First-principles data

[DFT (LDA)] polar orthorhombic (Pca21) Hf0.5Zr0.5O2 with Gd on 12.5% of the cation sites and compensating vacancies on 3.12% of the O sites, clamped to the polar phase's (111) plane at -2% biaxial strain, in its own lowest orientation, one quasi-random Hf14Zr14Gd4O62 cell (remark: not checked against measurements): energy relative to the polar Pca21 film = -0.3 meV per formula unit
[rev-vdW-DF2] amorphous SiO2 with 4.1 OH per nm², band of the Si-O stretch of OH bonded to Hf and Si (one mode per cell) at the reacting site after the step O-H* + O-Hf(OMe)3* → (O)2Hf(OMe)2* + MeOH (earlier: Hf(OMe)4 monomer binds at O-H and loses OMe as MeOH), 1.5 nm² cell (remark: not checked against measurements; one small patch, and a learned potential made the glass; the product may have lower forms): infrared intensity (per cell, field normal to the surface) = 35 km/mol
[DFT-PBEsol] wurtzite-type GaN with magnesium substituted on 16.7% and tin on 16.7% of the cation sites, fully relaxed, single Ga₃₂Mg₈Sn₈N₄₈ SQS (remark: the same calculation in r2SCAN+rVV10 missed its lab check): optical permittivity perpendicular to c = 6.42, optical permittivity along c = 6.68
[optB88-vdW//rev-vdW-DF2] reaction Ir(cod)(Cp)* + O* → Ir(cod)* + cyclo[CH(O)CHCHCHCH]* on Ir(100), cod: 1,5-cyclooctadiene (remark: this method puts whole depositions too far uphill): reaction energy (each species adsorbed separately) = -3.20 eV
[DFT-r2SCAN] non-crystalline In–Ga–Zn oxide with [In]:[Ga]:[Zn] = 4:2:3, H atom (neighbours Ga at 1.56 Å (which has 2 O); nearest O at 2.44 and 2.53 Å) at an O vacancy holding two H (charge 0; as two H on metals; the missing O was bonded to 1 In, 1 Ga and 2 Zn; nearest metals Ga at 1.6 Å, Zn at 1.9 Å, In at 2.5 Å, Zn at 2.7 Å and Zn at 3.4 Å) (remark: such values missed their lab check, which had only other elements; a learned potential made the glass): quadrupole coupling C_Q of ²H = 0.078 MHz, field-gradient asymmetry η = 0.09
[r2SCAN + transition-state theory with a kT/h prefactor] interfacial O vacancy in the SiO₂/Si(001) model 3, 5.7 Å into the amorphous SiO2 from interface 1, total charge 0, reaction: Si-Si + H2O → Si-OH + H-Si (remark: one path at one site in one model; not checked against measurements): log10 of the zero-point-corrected forward rate per second (at 125 °C) = -3.1, log10 of the zero-point-corrected forward rate per second (at 400 °C) = 3.7, log10 of the zero-point-corrected reverse rate per second (at 125 °C) = -26.9, log10 of the zero-point-corrected reverse rate per second (at 400 °C) = -10.4
[DFT-r2SCAN] baddeleyite (zirconium dioxide), complex of a substitutional Ta impurity at the Zr site and H at an interstitial site, charge state 0 (remark: such values missed their lab check, which had only other elements): initial-state Zr 3d binding-energy shift from the perfect crystal (one atom 2.7 Å from the defect's centre) = 0.13 eV, initial-state Zr 3d binding-energy shift from the perfect crystal (one atom 3.1 Å from the defect's centre) = -0.01 eV, initial-state Zr 3d binding-energy shift from the perfect crystal (one atom 3.6 Å from the defect's centre) = 0.12 eV, initial-state Zr 3d binding-energy shift from the perfect crystal (one atom 3.7 Å from the defect's centre) = 0.00 eV, initial-state Zr 3d binding-energy shift from the perfect crystal (mean over 2 atoms 3.8 Å from the defect's centre) = -0.12 eV
[PBEsol on HSE06 geometries] polar orthorhombic hafnia (space group Pca2₁), complex of a substitutional Ti impurity at the Hf site and H at an interstitial site, charge -3, spin 1, about C1 symmetry, nucleus: H with 2 Hf at 1.96 to 1.97 Å and 2 O at 2.15 to 2.17 Å, part of the defect, 2.62 Å from the atom with the most spin (remark: the electron may be partly the host's own): isotropic ¹H hyperfine coupling a = -1.82 MHz, axial ¹H hyperfine coupling b (A∥ = a + 2b) = 3.95 MHz, net spin on the atom (in its Voronoi cell) = 0.026 electrons
[HISS] interstitial O near the interface of amorphous Al2O3 on amorphous In3GaZn2O8, 2.4 Å into the amorphous In3GaZn2O8 from interface 1, bonded to 2 Ga + 1 O at charge +2, bonded to 2 Ga + 1 Zn at charge -2 (remark: one site in one model; the defect moves or rebonds away from this site; the same calculation in HSE06 missed its lab check): transition level above valence band of amorphous In3GaZn2O8 (+1/0) = 1.54 eV
[r2SCAN+rVV10//rev-vdW-DF2] cleavage of SiH₂I₂* into SiH₂I* and I* on CoSi(100) with Co/Si termination and 1.9 preadsorbed Cp per nm², in-plane cell area 1.56 nm² (remark: the same calculation in rev-vdW-DF2 missed its lab check on clean surfaces' barriers; the barrier may be too high, as the path starts above the reactants' lowest state; the slab's lower magnetic state isn't used; the clean surface's cell may differ in width): energy of the transition state less that on the clean surface, both relative to the gas = 0.57 eV
[r2SCAN+rVV10 with HSE06 band edges] orthorhombic antimony triselenide (space group Pnma), substitutional Bi impurity at the Se site, Wyckoff 4c, CN = 3 (Sb), d_avg = 2.87 Å (remark: a further charge may be stable; this method missed its lab check): lowest stable charge = -1 e
[r2SCAN with a full core hole] amorphous In-Ga mixed oxide with a molar In-to-Ga ratio of 3:1, random O atom, defect-free (remark: such values missed their lab check; a learned potential made the glass): centroid of the O K-edge absorption (over 528 to 548 eV, with 1 eV broadening, calibrated to ZnO's measured peak, highest of 64 sites) = 538.89 eV, scatter (1σ) of the centroid of the O K-edge absorption (over 64 sites) = 0.25 eV, centroid of the O K-edge absorption (over 528 to 548 eV, with 1 eV broadening, calibrated to ZnO's measured peak, mean over the 12 sites where it's bonded to 2 In and 1 Ga) = 538.42 eV, centroid of the O K-edge absorption (over 528 to 548 eV, with 1 eV broadening, calibrated to ZnO's measured peak, mean over the 6 sites where it's bonded to 2 In and 2 Ga) = 538.49 eV, centroid of the O K-edge absorption (over 528 to 548 eV, with 1 eV broadening, calibrated to ZnO's measured peak, mean over the 11 sites where it's bonded to 3 In) = 538.22 eV, centroid of the O K-edge absorption (over 528 to 548 eV, with 1 eV broadening, calibrated to ZnO's measured peak, mean over the 16 sites where it's bonded to 3 In and 1 Ga) = 538.38 eV
[RPBE//rev-vdW-DF2] SiH3 adsorbed on Rh(211) precovered with 1.7 acac per nm², 1.78 nm² cell, acac: acetylacetonate (remark: the same calculation in rev-vdW-DF2 missed its lab check on clean surfaces; an adsorbed state may be short-lived; a bond is so stretched that an adsorbate may be little more than its pieces; the clean surface was searched harder than the layer; the clean surface's cell may differ in width): change in adsorption energy from the clean surface (positive if weaker) = 0.76 eV
[r2SCAN on r2SCAN+rVV10 geometries] surface-hydroxylated anatase TiO₂(001) (4.7 OH_t/nm²), Hf atom (bonded to 4 O, and to 2 O of the surface) of intact adsorbed Hf(OMe)4, surface coverage 0.78 nm⁻² (remark: the real surface's full reconstruction is left out): Bader charge of Hf (ground state) = 2.63 e, Bader charge of Hf (with the core hole, counting its charge) = 2.77 e, adsorbate's gain of Bader electrons with the core hole (which overstates the charge transfer) = 0.39
[PBEsol ΔSCF on r2SCAN+rVV10 geometries] (0001) face of ruthenium with 25% of its hcp hollows filled by oxygen in a 2×2 superstructure, N atom (in C4H11NSi; bonded to 2 C and Si, and to Ru of the surface) of reacted SiH3(NEt2) (split into C4H11NSi (on O and Ru) and 2 × H (on Ru)), surface coverage 0.99 nm⁻² (remark: not checked against measurements; other products may be lower): core-level N 1s binding-energy shift (relative to N bonded to 2 C and Si in gaseous SiH3(NEt2), after adding the adsorbate-free surface's work function) = -0.11 eV
[r2SCAN with semicore states] non-crystalline In–Ga–Zn oxide with [In]:[Ga]:[Zn] = 1:1:4, O atom (bonded to 2 Ga and 2 Zn at 1.91 to 2.10 Å), quenched structure 6, no defects (remark: such values missed their lab check; a learned potential made the glass): quadrupole coupling C_Q of ¹⁷O = 1.64 MHz
[r2SCAN+rVV10] polar orthorhombic HfO₂ (space group Pca2_1) with 3.12% of the cations replaced by Y and 1.56% of the anions replaced by H, stress-free, single Hf₃₁YO₆₃H special quasirandom structure, collective polarization reversal through the nonpolar tetragonal intermediate: mean travel of the anions relative to the cations = 0.564 Å, effective charge of an anion over its travel = -1.91 e
[HSE06 on r2SCAN geometries] amorphous Ga-Zn oxide (Ga:Zn = 5:1), O atom (bonded to 3 Ga; 3.38 Å from the defect) at interstitial H (charge -1; as a hydroxyl; nearest metals Ga at 2.4 Å, Ga at 2.5 Å, Ga at 2.6 Å, Ga at 2.6 Å and Ga at 2.9 Å) (remark: such values missed their lab check; a learned potential made the glass; metals trap two of the electrons; includes a lasting rearrangement of the glass): quadrupole coupling C_Q of ¹⁷O = 5.48 MHz
[DD-PBE0 on HSE06 geometries] 4H-silicon carbide (space group P6₃mc), complex of a substitutional Be impurity at the Si site and a substitutional S impurity at the C site, 4H polytype, charge +1, spin 1/2, on the hexagonal site of Si and the quasi-cubic site of C, about C1 symmetry, nucleus: Si with 4 C at 1.87 to 1.89 Å, 1.87 Å from the atom with the most spin, the higher in isotropic coupling's size of 2 such (remark: the isotropic part lacks core polarization): isotropic ²⁹Si hyperfine coupling a = 21.8 MHz, axial ²⁹Si hyperfine coupling b (A∥ = a + 2b) = -0.78 MHz
[PBEsol on r2SCAN geometries] TiAl3 (space group I4/mmm), K on Al's site, the lowest of the inequivalent sites, rich limits set by the pure elements or spontaneous vacancies, ignoring other compounds (remark: not checked against measurements): solution energy (Ti-rich, K from bulk K) = 4.12 eV, solution energy (Al-rich, K from bulk K) = 4.66 eV
[LAK on r2SCAN geometries] glassy Ga₂O₃, O atom (bonded to 3 Ga at 1.86 to 1.95 Å), quenched structure 7, no defects (remark: such values missed their lab check; a learned potential made the glass): quadrupole coupling C_Q of ¹⁷O = 4.83 MHz
[DD-PBE0 on r2SCAN geometries] additional platinum atom in the amorphous Al₂O₃ matrix, charge +3, Fermi level at the gap centre, ⟨lowest-energy site⟩ averaged over the simulation cells (remark: not checked against measurements; a learned potential made the glass): solution energy (against a free Pt atom) = 0.19 eV
[rev-vdW-DF2] the reaction Ni(CH2CHCH2)(Cp)* → Ni(CH2CHCH)(Cp)* + H* on Ni-terminated δ-Ni2Si(100) (axes b < a < c) precovered with 1.9 CH2CHCH2 per nm², 1.05 nm² cell (remark: this method missed its lab check on clean surfaces' barriers; the layer rearranges into a higher form than its reference, and a lower one may exist; an adsorbate's ring lies on the surface, and has nearly left its metal): activation barrier from the adsorbed reactant = 0.74 eV
[rev-vdW-DF2 + harmonic transition-state theory] inward diffusion of N at the Al-terminated (110) surface of the γ phase of TiAl, indices of the four-atom cell, 1.5 N atoms/nm², from its most stable site on the surface to that up to 2.15 Å deep (remark: not checked against measurements): log10 of the rate constant in s⁻¹ (200 °C) = -3.8, log10 of the rate constant in s⁻¹ (300 °C) = -0.9, log10 of the rate constant in s⁻¹ (400 °C) = 1.2
[r2SCAN+rVV10] bilayer of GaSe-type Ga2SSe (Se-Ga-Ga-S from the bottom) on SnS2 midway between AbC AccA and AbC BaaB stacking, stacking order: bottom → top, anions: uppercase, in-plane lattices: strained to match (remark: not checked against measurements): energy relative to AbC AccA stacking = 16.92 meV per unit cell, interlayer spacing between the facing atomic planes = 3.319 Å, electrostatic potential step (vacuum above minus below) = -180.1 mV
[TASK] H interstitial near the o-HfO₂(100)/a-SiO₂ interface, 6.1 Å deep on the o-HfO₂ side of interface 2, +1 charge state bonded to 1 O, -1 charge state bonded to 2 Hf (remark: one site in one model; a metastable level in HSE06; the H stays a proton, with its electrons on the stack's own atoms; the same calculation in HSE06 missed its lab check): transition level above valence band of orthorhombic HfO2 (0/-1) = 1.78 eV
[r2SCAN+rVV10] shorted capacitor of polar (Pca21) ZrO2 (001) on Ti-ended TiN(111) and under Mo(110), 8 cation planes thick, rock-salt TiN and bcc Mo strained to fit the film, abrupt single-domain model, polarization counted from cubic fluorite, polarized away from the top interface, planes counted from the interface that the polarization points away from (remark: not checked against measurements): density of states at the Fermi level in cation plane 7 = 0.075 per eV per cation, density of states at the Fermi level in cation plane 8 = 0.35 per eV per cation
[DFT-HSE06] MgO (magnesium oxide), complex of a substitutional F impurity at the O site and a substitutional F impurity at the O site, charge +1, spin 1/2, about D2h symmetry, nucleus: F with 4 Mg at 2.03 to 2.19 Å, part of the defect, 2.4 Å from the atom with the most spin, mean of 2 alike (remark: this charge is never the stable one): net spin on the atom (in its Voronoi cell) = 0.097 electrons, net s spin on the atom (in its PAW sphere) = 0.015 electrons, net p spin on the atom (in its PAW sphere) = 0.014 electrons
[r2SCAN+rVV10] titanium-doped HfO₂ in the polar Pca2_1 phase, Ti on 12.5% of cation sites, in-plane lattice fixed to the polar phase's (111) plane at 0% biaxial strain, most stable orientation of this phase, one Hf₂₈Ti₄O₆₄ special quasirandom structure: mean Bader charge of Ti = 2.36 e, mean Bader charge of Hf = 2.73 e, mean Bader charge of O = -1.34 e
[harmonic transition-state theory on RPBE//rev-vdW-DF2] dissociation of Si₃H₈* into SiH₃SiH₂* and SiH₃* on the Si-terminated NbSi₂(101̄2) slab precovered by CH₃O at 7.8 per nm², in-plane cell area 1.53 nm² (remark: the surface itself rearranges; only an estimate, as no saddle converged): log10 of the reaction probability per collision from the gas (300 °C, if the layer doesn't block it) = -29.8
[DFT-r2SCAN] non-crystalline In–Ga–Zn oxide with [In]:[Ga]:[Zn] = 1:3:2, Ga atom (bonded to 5 O; 3.68 Å from the defect) at an O vacancy with one H 3.9 Å away (charge -1; as H on metal; the missing O was bonded to 1 Ga and 3 Zn; the metals nearest to the vacant site are Ga at 1.6 Å, Zn at 1.6 Å, Ga at 2.0 Å, Ga at 3.2 Å and Ga at 3.3 Å) (remark: such values missed their lab check; a learned potential made the glass; it may ionize in a larger cell; metals trap two of the electrons, and in HSE06 such forms are almost never as stable as charge +1): quadrupole coupling C_Q of ⁷¹Ga = 35.5 MHz, field-gradient asymmetry η = 0.31
[r2SCAN with semicore states] amorphous In-Ga mixed oxide with a molar In-to-Ga ratio of 1:2, O atom (bonded to 2 In and 1 Ga at 1.84 to 2.12 Å), quenched structure 4, no defects (remark: such values missed their lab check; a learned potential made the glass): quadrupole coupling C_Q of ¹⁷O = 5.82 MHz